Computed values

We ran WC on TiNiGe (No. 216) (cell parameters taken from TiNiSb) and found that its total magnetic moment per atom is 0.0 Bohr magnetons per atom.
When B2 CoGa (Pm-3m) (on the lattice of CoAl) is calculated with LAK, the total magnetic moment per atom is 0.2 Bohr magnetons per atom.
We ran DFT-PBE on RuRhAgCu (No. 216) and found that its total magnetic moment per atom is 0.3 Bohr magnetons per atom.
When MoIrCo₂ (No. 123) is calculated with DFT-PBE, the total magnetic moment per atom is 0.2 Bohr magnetons per atom.
When CuZn₂O₃ (No. 139) is calculated with DFT (LDA), the total magnetic moment per atom is 0.0 Bohr magnetons per atom.
When HfNiGe (No. 216) (cell parameters taken from TiNiGe) is calculated with DFT-PBE, the total magnetic moment per atom is 0.0 Bohr magnetons per atom.
We ran DFT-PBEsol on TaWTi₂ (No. 216) (cell parameters taken from TaWMo₂) (remark: doubtful) and found that its total magnetic moment per atom is 0.0 Bohr magnetons per atom.
We ran DFT-PBEsol on VTaCO (No. 187) (cell parameters taken from VTaCN) and found that its total magnetic moment per atom is 0.0 Bohr magnetons per atom.
We ran DFT-PBE on Ni3InN (Pm-3m) (on the lattice of Ni3CdN) and found that its total magnetic moment per atom is 0.0 Bohr magnetons per atom.
When CrPb₂ (No. 180) is calculated with DFT-PBE, the total magnetic moment per atom is 1.4 Bohr magnetons per atom.
When ZrRuN (P4/nmm) is calculated with HSEsol, the total magnetic moment per atom is 0.3 Bohr magnetons per atom.
When CoSn (No. 221) (cell parameters taken from CoGa) is calculated with DFT (LDA), the total magnetic moment per atom is 0.0 Bohr magnetons per atom.
We ran DFT-r2SCAN on ScNi₂Sn (No. 225) (cell parameters taken from ScPd₂Sn) and found that its total magnetic moment per atom is 0.0 Bohr magnetons per atom.
When LiTiTe₂ (No. 164) is calculated with LDA+U, the total magnetic moment per atom is 0.3 Bohr magnetons per atom.
We ran DFT-PBEsol on Ti3Ni2 (P-3m1) and found that its total magnetic moment per atom is 0.4 Bohr magnetons per atom.
We ran DFT-PBEsol on CoPtCuAl3 (P4mm) and found that its total magnetic moment per atom is 0.1 Bohr magnetons per atom.
We ran DFT-PBEsol on AlNi (No. 166) (cell parameters taken from AlCu) and found that its total magnetic moment per atom is 0.0 Bohr magnetons per atom.
When MoCoCu₂ (No. 99) (cell parameters taken from TiCoCu₂) is calculated with DFT (LDA), the total magnetic moment per atom is 0.0 Bohr magnetons per atom.
When ZrVGe2 (P4/mmm) is calculated with PW91, the total magnetic moment per atom is 0.2 Bohr magnetons per atom.
When VFe₂Cd (No. 225) is calculated with DFT-PBEsol (remark: doubtful), the total magnetic moment per atom is 0.3 Bohr magnetons per atom.
We ran LDA (VWN) on VCoSn (No. 216) (cell parameters taken from NbCoSn) and found that its total magnetic moment per atom is 0.0 Bohr magnetons per atom.
When dinickel silicide (Ni₂Si) (No. 139) (cell parameters taken from Pt₂Si) is calculated with DFT (LDA), the total magnetic moment per atom is 0.0 Bohr magnetons per atom.
We ran DFT-PBEsol on VTaO₄ (No. 119) and found that its total magnetic moment per atom is 0.3 Bohr magnetons per atom.
We ran PW91 on titanium(II) chloride (TiCl₂) (No. 225) and found that its total magnetic moment per atom is 0.7 Bohr magnetons per atom.
We ran DFT-PBEsol on TiTaCu₂ (No. 123) and found that its total magnetic moment per atom is 0.1 Bohr magnetons per atom.
We ran DFT (LDA) on CsVBr₃ (No. 194) and found that its total magnetic moment per atom is 0.5 Bohr magnetons per atom.
We ran DFT (LDA) on AgRh (No. 123) (remark: doubtful) and found that its total magnetic moment per atom is 0.1 Bohr magnetons per atom.
When NiAg₃ (No. 187) is calculated with DFT-PBE (remark: doubtful), the total magnetic moment per atom is 0.0 Bohr magnetons per atom.
We ran DFT-PBEsol on FeAg₃ (No. 221) (remark: not the ground state) and found that its total magnetic moment per atom is 0.7 Bohr magnetons per atom.
We ran HSE06@PBE on KRuF6 (R-3m) and found that its total magnetic moment per atom is 0.4 Bohr magnetons per atom.
We ran DFT (LDA) on NiAgIr₂ (No. 123) (cell parameters taken from NiAgCu₂) and found that its total magnetic moment per atom is 0.0 Bohr magnetons per atom.
When CoNi₃Al₄ (No. 229) is calculated with DFT-PBEsol, the total magnetic moment per atom is 0.1 Bohr magnetons per atom.